Calculated properties

1. Si(100)-(2×1), with one H on each dimer atom, etch step Cl2(g) → Cl (held as an anion, near the surface but with no covalent bond to it) + Cl (on a further Si and a further Si), with the surface's Si-Si parted (the first reaction of Cl2 near the Si-Si back bond of (*Si)2SiCl2; once the site has reacted with 1 HCl), 1.18 nm² cell: rev-vdW-DF2//r²SCAN+rVV10 (remark: not checked against measurements) initial-state adsorption energy E_ads (negative values indicate binding) -0.29 eV, ΔE from the separated reactants to the product -1.29 eV
2. adsorbed SiH2I2 on Si-terminated NbSi2(10-12): detailed balance with unit sticking on r²SCAN+rVV10//rev-vdW-DF2 (remark: the same calculation in rev-vdW-DF2 missed its lab check on binding energies; an adsorbate has partly split; some starts fell apart, so it may be short-lived) log10 of the desorption rate constant in s⁻¹ at 200 °C 0.4, log10 of the desorption rate constant in s⁻¹ at 300 °C 3.2, log10 of the desorption rate constant in s⁻¹ at 400 °C 5.1
3. gaseous SiCl3(NEtMe), name: trichloro(ethylmethylamino)silane: ωB97M-V//ωB97X-D3(BJ) (remark: not checked against measurements) vertical ionization energy 9.04 eV, ionization energy (adiabatic) 8.45 eV, adiabatic electron affinity EA_ad 0.19 eV, VDE of the anion 2.36 eV
4. decomposition of surface-bound CH2CHCHCH2O to surface-bound CH2CHCHCH2 and oxygen adatom on Ru(0001): r²SCAN+rVV10//rev-vdW-DF2 (remark: the same calculation in rev-vdW-DF2 missed its lab check) forward barrier Ea,fwd, referenced to the adsorbed reactant 0.75 eV
5. w-Al0.667Ca0.167Si0.167N with a 180° domain wall on (10-10), the zigzag inversion boundary IDB*, one random arrangement of 216 sites: r²SCAN on r²SCAN+rVV10 geometries (remark: not checked against measurements; a lower form on the path isn't counted) DW energy 150 mJ/m², mean barrier for sideways motion of the flat domain wall by one step 506 mJ/m²
6. CH3O-covered Si-terminated CoSi2(111), 1.12 nm² cell: rev-vdW-DF2 (remark: not checked against measurements) ΔEf per adsorbate at θ = 0.9 nm⁻² (ref. CH4(g), H2O(g), H2(g)) 0.31 eV
7. amorphous InGaZnO4 of low density (5.53 g/cm³), O atom (bonded to 2 In and 1 Ga; 3.83 Å from the defect) at interstitial H (charge +1; as a hydroxyl; nearest metals Ga at 2.3 Å, Zn at 2.6 Å, Zn at 2.7 Å, Ga at 2.9 Å and In at 3.1 Å): r²SCAN (remark: such values missed their lab check; a learned potential made the glass) electric quadrupole coupling constant C_Q of the O-17 nucleus 4.92 MHz, η (EFG) 0.73
8. Ir (space group Fm-3m), substrate-free layer, 0.22 nm thick, parallel to the (111) plane, 1 atomic layer, 300 K, current along [10-1]: r²SCAN (remark: not checked against measurements; the relaxation wasn't fully converged; magnetic here, unlike the bulk, perhaps spuriously) ballistic conductance per unit width for a Fermi level shift of -0.2 eV 8.77 G₀/nm, ballistic conductance per unit width for a Fermi level shift of -0.1 eV 8.85 G₀/nm, ballistic conductance per unit width for a Fermi level shift of +0.1 eV 8.99 G₀/nm, ballistic conductance per unit width for a Fermi level shift of +0.2 eV 8.97 G₀/nm
9. near-interface N-Si2 dangling bond in the Si3N4/Si(001) system, 0.1 Å into the Si from interface 2, total charge +1, reaction: N-H → bare N + H in a nearby bond: HISS (remark: one path at one site in one model; not checked against measurements) energy of the transition state relative to the neutral passivated site alone and a hole at the valence edge of Si 3.04 eV
10. Si-O bond-breaking step in wet etching of low-k OSG (modeled by the Si(CH3)2(OH)-OSiH3 cluster) by aqueous F⁻, 3 further explicit waters, etchant at 1 mol/L, associative path: ωB97M-V/SMD//B3LYP-D4 (remark: this method missed its lab check) activation free energy at 25 °C (largest rise from the reactants or any earlier minimum) 77.4 kJ/mol, log10(k_Eyring/s⁻¹) per bond at 25 °C with 1 mol/L etchant -0.8, log10 k_Eyring (second order, per bond, k in L mol⁻¹ s⁻¹, dilute limit, 25 °C) -0.8
11. Nd-doped wurtzite AlN with Nd on 16.7% of cation sites, stress-free, one quasi-random Al40Nd8N48 cell: GGA-PBEsol (remark: the same calculation in HSE06 missed its lab check; 4f levels left out) calculated bandgap energy (counting any defect levels) 2.76 eV
12. a-SiCN:H with 39 at.% H (modeled as Si36N22C28H54), reaction Si-C + HBr → Si-Br + H-C of one molecule with one Si-C bond, at one 1.89 Å bond picked as typical, with the attacked Si bonded to 3 N and 1 C, and the leaving C to 2 H and 2 Si at angles of 107°, 110° and 115° to the bond: r²SCAN+rVV10 (remark: this method missed its lab check on reaction energies; the glass is a bond-switching model; the molecule splits at another bond first) free energy change of the reaction at 25 °C with every gaseous species at 1 bar 1.34 eV, free energy change of the reaction at 400 °C with every gaseous species at 1 bar 1.94 eV, free energy change of the reaction at 900 °C with every gaseous species at 1 bar 2.72 eV
13. Rh_1 on Mo(110), unreacted with the surface: GGA-PBEsol (remark: the same calculation in r2SCAN+rVV10 missed its lab check) energy released on adsorbing a free atom from vacuum (positive if exothermic) 6.79 eV
14. hydroxylated m-ZrO2(-111) at a bridging OH coverage of 4.5 nm⁻², O atom (in C6H17N2OZr; bonded to H and Zr, and to Zr of the surface) of the adsorbed product of the step O-Zr(NEtMe)3* + H2O → O-Zr(NEtMe)2(OH)* + HNEtMe (earlier: Zr(NEtMe)4 binds at O-H and loses NEtMe as HNEtMe), coverage 0.75 per nm²: PBEsol ΔSCF on r²SCAN+rVV10 geometries (remark: not checked against measurements; the product may have lower forms) O 1s core-level shift with respect to O bound to 2 H atoms in gaseous H2O -3.36 eV
15. Rh (space group Fm-3m), Nb substituting for Rh at the unstable stacking fault for 1/6[11-2] slip on (111): r²SCAN (remark: not checked against measurements) ΔE_seg (site adjacent to the fault plane, nearest position, negative = segregation favored) -0.009 eV, ΔE_seg (most favorable site near the fault, negative = segregation favored) -0.153 eV, change in fault energy per 1% of sites, estimated for a dilute random solid solution -7.6 mJ/m²
16. Mo5Ge3 (space group I4/mcm), r2SCAN structure: r²SCAN + Boltzmann transport with a constant mean free path (remark: this method missed its lab check) weak-field ordinary Hall coefficient at 295 K with the magnetic field along the a axis -5.84 ×10⁻¹⁰ m³/C, low-field ordinary Hall coefficient RH at 295 K for B ∥ c 1.12 ×10⁻¹⁰ m³/C, ordinary Hall effect (OHE) coefficient averaged over orientations at 295 K (weak field, negative for electrons) -3.52 ×10⁻¹⁰ m³/C